First-principles data

When rubidium ferrite (RbFeO2) (Fd-3m, cubic) is calculated with r²SCAN+U, the ρ_calc is 3.78 g/cm3 and the energy above the lowest-energy combination of other phases is 82 meV atom⁻¹.